Calculated properties

alpha-quartz SiO2, +2% uniaxial strain along [0001]
functional: PET-MAD-S 1.6 (machine-learned potential)
strain energy per atom: 1.585 meV per atom
stress along the uniaxial loading direction (positive for tension): 2.022 GPa

TiWCN (space group R3m), at 3 GPa
functional: GGA-PBE
V/N: 10 Å³/atom

CdSnO2 (space group P4mm)
functional: LDA
V/N: 16 Å³/atom

V3Pd12Cu8P6 (space group Fm-3m)
functional: GGA-PBE
net magnetization: 0.1 μ_B/atom

Re3B (space group Cmcm), -1% uniaxial strain along [100]
functional: PET-MAD-S 1.6 (machine-learned potential)
strain energy per atom: 1.262 meV per atom
stress along the uniaxial loading direction (positive for tension): -3.246 GPa

YAgTe2 (space group P-421m), +2% uniaxial strain along [110], other dimensions held
functional: GGA-PBEsol
mean distance to the closest neighbouring atom: 2.896 angstrom
minimum first-shell distance around Y: 2.966 angstrom
distance from Y to its farthest first-shell neighbor: 3.183 angstrom

RbNbWO6 (space group Imma)
functional: GGA-PBEsol
mass density: 5.466 g/cc
mean distance to the closest neighbouring atom: 2.047 angstrom
unit cell dimension a: 7.292 angstrom
unit-cell parameter b: 7.350 angstrom
c-axis lattice parameter: 10.39 angstrom
average Rb-site bond length (18 nearest neighbors): 3.570 angstrom

BaSrIrO4 (space group I4mm), +0.8% biaxial strain in the (001) plane
functional: GGA-PBEsol
V/N: 14 Å³/atom